Simulation summary

| Crystal | Symmetry | Method | Lowest optical phonon at the zone centre (negative if imaginary) [cm⁻¹] |
|---|---|---|---|
| Cd5MgS5Te | P3m1 | MACE-MPA-0 (machine-learned potential) | 21.70 |